Calculated properties

Task: estimate the HISS result for C on Si's site next to F on O's site in alpha-quartz SiO2 (space group P3221) (net spin 0 μB at charge +1 and 1 μB at charge 0, in a metastable form at charge 0) (remark: such values missed their lab check).
Answer: emission linewidth at 0 K for electron capture by the +1 charge state 0.60 eV and FWHM at 0 K of the luminescence from hole capture by a centre of charge 0 0.95 eV

Q: What does HISS give for a carbon substitutional on oxygen in HfO2 (hafnium oxide) (space group Pca21) (3-coordinate O site, mean O–Hf bond length 2.10 Å, spin-only moments 1 μB (charge +1) and 0 μB (charge 0), charge +1 in a higher-lying local minimum) (remark: such values missed their lab check)?
A: The emission linewidth at 0 K for electron capture by the +1 charge state is 0.51 eV and the FWHM at 0 K of the luminescence from hole capture by a centre of charge 0 is 0.53 eV.

Q: What does DD-r²SCAN give for a phosphorus substitutional on oxygen in B4 ZnO (overall spin moment 1 μB when the defect charge is +6, 0 μB when it is +5) (remark: it has rearranged away from the named sites; the same atoms are lower as another defect; an unsure charge correction; such values missed their lab check)?
A: The emission linewidth at 0 K for electron capture by the +6 charge state is 0.33 eV.

Task: estimate the HSE result for interstitial C next to interstitial O in 4H-SiC (space group P63mc) (net spin 1 μB at charge +1 and 0 μB at charge 0) (remark: such values missed their lab check).
Answer: emission linewidth at 0 K for electron capture by the +1 charge state 0.27 eV and FWHM at 0 K of the luminescence from hole capture by a centre of charge 0 0.48 eV

Task: estimate the DD-r²SCAN result for C on Si's site next to a vacancy of N in beta-Si3N4 (space group P63/m) (on the N site with 3 Si neighbours at a mean 1.73 Å, net spin 1 μB at charge +2 and 0 μB at charge +1) (remark: one charge is never the lowest (negative U); such values missed their lab check).
Answer: emission linewidth at 0 K for electron capture by the +2 charge state 0.67 eV

Task: estimate the r²SCAN result for an oxygen-vacancy complex in cubic diamond (C) (overall spin moment 1 μB when the defect charge is +1, 2 μB when it is 0) (remark: may be a broken-symmetry spin state; such values missed their lab check).
Answer: emission linewidth at 0 K for electron capture by the +1 charge state 0.20 eV and FWHM at 0 K of the luminescence from hole capture by a centre of charge 0 0.23 eV

Q: What does HSE give for a carbon substitutional on oxygen in A-La2O3 (overall spin moment 2 μB when the defect charge is +2, 1 μB when it is +1) (remark: one charge is never the lowest (negative U); the host also self-traps holes; such values missed their lab check)?
A: The FWHM at 0 K of the luminescence from hole capture by a centre of charge +1 is 0.44 eV.

Task: estimate the DD-r²SCAN result for Ti on Mo's site in 2H-MoS2 (space group P63/mmc) (net spin 0 μB at charge 0 and 1 μB at charge -1) (remark: such values missed their lab check).
Answer: emission linewidth at 0 K for electron capture by the 0 charge state 0.04 eV and FWHM at 0 K of the luminescence from hole capture by a centre of charge -1 0.03 eV

Q: What does r²SCAN give for a germanium divacancy in zincblende Si0.5Ge0.5 (alloy with ordered site occupancy, spin-only moment 0 μ_B at charge state 0, 1 μ_B at charge state -1) (remark: the same atoms are lower as another defect; the spin is unsure; may be a broken-symmetry spin state; such values missed their lab check)?
A: The emission linewidth at 0 K for electron capture by the 0 charge state is 0.10 eV and the FWHM at 0 K of the luminescence from hole capture by a centre of charge -1 is 0.06 eV.

Task: estimate the HISS result for As on N's site next to interstitial N in wurtzite GaN (space group P63mc) (net spin 1 μB at charge +2 and 0 μB at charge +1) (remark: it has rearranged away from the named sites; one charge is never the lowest (negative U); the pair isn't bound at some charges; such values missed their lab check).
Answer: emission linewidth at 0 K for electron capture by the +2 charge state 0.43 eV and FWHM at 0 K of the luminescence from hole capture by a centre of charge +1 0.40 eV

Q: What does DD-r²SCAN give for platinum at a substitutional site next to aluminum at a substitutional site in Si-I (overall spin moment 1 μB when the defect charge is 0, 0 μB when it is -1) (remark: the spin is unsure; such values missed their lab check)?
A: The emission linewidth at 0 K for electron capture by the 0 charge state is 0.11 eV and the FWHM at 0 K of the luminescence from hole capture by a centre of charge -1 is 0.10 eV.

Task: estimate the HISS result for the hydrogen interstitial next to a nitrogen substitutional on oxygen in InGaZnO4 (indium gallium zinc oxide) (space group P2/m) (with an ordered cation distribution, O site with local environment 2 Ga + 2 Zn, mean neighbour distance 2.03 Å, net spin moment 1 μB when the charge is +1 and 0 μB when it is 0, in a metastable geometry when it is +1) (remark: one charge is never the lowest (negative U); the pair isn't bound at some charges; such values missed their lab check).
Answer: emission linewidth at 0 K for electron capture by the +1 charge state 0.49 eV

Q: What does HISS give for a nickel substitutional on yttrium in C-type Y2O3 (6-coordinate Y site, mean Y–O bond length 2.28 Å, spin-only moments 1 μB (charge -2) and 0 μB (charge -3), charge -2 in a higher-lying local minimum) (remark: it has rearranged away from the named sites; a lower electronic state was found; the host also self-traps holes; such values missed their lab check)?
A: The FWHM at 0 K of the luminescence from hole capture by a centre of charge -3 is 0.48 eV.

Q: What does HISS give for a carbon substitutional on oxygen in baddeleyite (ZrO2) (3-coordinate O site, mean O–Zr bond length 2.09 Å, spin-only moments 2 μB (charge +2) and 1 μB (charge +1), charge +2 in a higher-lying local minimum) (remark: one charge is never the lowest (negative U); the host also self-traps holes; such values missed their lab check)?
A: The FWHM at 0 K of the luminescence from hole capture by a centre of charge +1 is 0.56 eV.

Q: What does HISS give for Hf on Al's site next to a vacancy of N in wurtzite AlN (space group P63mc) (net spin 0 μB at charge +2 and 1 μB at charge +1) (remark: the pair isn't bound at some charges; such values missed their lab check)?
A: The emission linewidth at 0 K for electron capture by the +2 charge state is 0.52 eV and the FWHM at 0 K of the luminescence from hole capture by a centre of charge +1 is 0.52 eV.

Task: estimate the HISS result for antisite aluminum on the arsenic sublattice in zincblende AlAs (overall spin moment 2 μB when the defect charge is +2, 3 μB when it is +1) (remark: one charge is never the lowest (negative U); such values missed their lab check).
Answer: emission linewidth at 0 K for electron capture by the +2 charge state 0.33 eV

Task: estimate the HISS result for an iron substitutional on gallium in CuAu-type In0.5Ga0.5As (overall spin moment 5 μB when the defect charge is 0, 4 μB when it is -1) (remark: a lower electronic state was found; such values missed their lab check).
Answer: emission linewidth at 0 K for electron capture by the 0 charge state 0.11 eV

Task: estimate the DD-r²SCAN result for vanadium (V, which isn't a vacancy) on Ge's site in rutile GeO2 (space group P42/mnm) (net spin 1 μB at charge 0 and 2 μB at charge -1) (remark: such values missed their lab check).
Answer: emission linewidth at 0 K for electron capture by the 0 charge state 0.66 eV and FWHM at 0 K of the luminescence from hole capture by a centre of charge -1 0.66 eV

Q: What does HSE give for a vacancy of O next to a vacancy of O in HfZrO4 (space group Pc) (on the O site with 2 Hf + 2 Zr neighbours at a mean 2.19 Å and the O site with 2 Hf + 2 Zr neighbours at a mean 2.19 Å, net spin 1 μB at charge -1 and 0 μB at charge -2, in a metastable form at charge -2) (remark: one charge is never the lowest (negative U); the host also self-traps holes; such values missed their lab check)?
A: The FWHM at 0 K of the luminescence from hole capture by a centre of charge -2 is 0.43 eV.

Task: estimate the DD-r²SCAN result for a gold substitutional on magnesium in rocksalt MgO (overall spin moment 1 μB when the defect charge is +2, 2 μB when it is +1) (remark: the spin is unsure; a lower electronic state was found; such values missed their lab check).
Answer: emission linewidth at 0 K for electron capture by the +2 charge state 0.86 eV

Task: estimate the HSE result for Ti on Si's site in Si2N2O (space group Cmc21) (net spin 0 μB at charge 0 and 1 μB at charge -1) (remark: such values missed their lab check).
Answer: emission linewidth at 0 K for electron capture by the 0 charge state 0.59 eV and FWHM at 0 K of the luminescence from hole capture by a centre of charge -1 0.60 eV

Task: estimate the DD-r²SCAN result for antisite boron on the nitrogen sublattice in BN (space group F-43m) (overall spin moment 1 μB when the defect charge is -1, 0 μB when it is -2) (remark: such values missed their lab check).
Answer: emission linewidth at 0 K for electron capture by the -1 charge state 0.77 eV and FWHM at 0 K of the luminescence from hole capture by a centre of charge -2 0.74 eV

Task: estimate the HISS result for a fluorine substitutional on oxygen in HfSiO4 (space group I41/amd) (overall spin moment 1 μB when the defect charge is 0, 0 μB when it is -1) (remark: one charge is never the lowest (negative U); such values missed their lab check).
Answer: FWHM at 0 K of the luminescence from hole capture by a centre of charge -1 0.78 eV

Q: What does r²SCAN give for the hydrogen interstitial next to antisite arsenic on the gallium sublattice in zincblende GaAs (space group F-43m) (net spin moment: 0 μB for charge +1, 1 μB for charge 0, metastable defect configuration for charge +1) (remark: one charge is never the lowest (negative U); such values missed their lab check)?
A: The emission linewidth at 0 K for electron capture by the +1 charge state is 0.12 eV and the FWHM at 0 K of the luminescence from hole capture by a centre of charge 0 is 0.11 eV.

Task: estimate the r²SCAN result for the hydrogen interstitial next to a silicon substitutional on aluminum in alpha-Al2O3 (space group R-3c) (net spin moment: 1 μB for charge -1, 0 μB for charge -2, metastable defect configuration for charge -1) (remark: it has rearranged away from the named sites; such values missed their lab check).
Answer: FWHM at 0 K of the luminescence from hole capture by a centre of charge -2 0.86 eV

Q: What does HISS give for a gallium vacancy next to a magnesium substitutional on gallium in beta-Ga2O3 (space group C2/m) (4-fold O-coordinated Ga site (mean distance 1.84 Å) and 6-fold O-coordinated Ga site (mean distance 2.00 Å), total magnetic moment 2 μB for q = -2 and 1 μB for q = -3, metastable configuration for q = -2) (remark: the pair isn't bound at some charges; an unsure charge correction; the host also self-traps holes; its two charges lie on unlike sites; such values missed their lab check)?
A: The FWHM at 0 K of the luminescence from hole capture by a centre of charge -3 is 0.53 eV.

Task: estimate the HISS result for an antimony substitutional on aluminum in rhombohedral perovskite LaAlO3 (overall spin moment 1 μB when the defect charge is +1, 0 μB when it is 0) (remark: one charge is never the lowest (negative U); such values missed their lab check).
Answer: FWHM at 0 K of the luminescence from hole capture by a centre of charge 0 0.59 eV

Task: estimate the HISS result for a nitrogen substitutional on oxygen in zircon (ZrSiO4) (net spin moment: 2 μB for charge +3, 1 μB for charge +2, metastable defect configuration for charge +2) (remark: one charge is never the lowest (negative U); the same atoms are lower as another defect; such values missed their lab check).
Answer: emission linewidth at 0 K for electron capture by the +3 charge state 0.64 eV

Task: estimate the HSE result for an osmium substitutional on tin in rutile SnO2 (net spin moment: 2 μB for charge +2, 3 μB for charge +1, metastable defect configuration for charge +2) (remark: such values missed their lab check).
Answer: emission linewidth at 0 K for electron capture by the +2 charge state 0.53 eV

Q: What does HISS give for N on O's site next to a vacancy of In in bixbyite In2O3 (space group Ia-3) (on the In site with 6 O neighbours at a mean 2.19 Å, net spin 1 μB at charge +3 and 0 μB at charge +2) (remark: it has rearranged away from the named sites; one charge is never the lowest (negative U); the same atoms are lower as another defect; such values missed their lab check)?
A: The emission linewidth at 0 K for electron capture by the +3 charge state is 0.50 eV.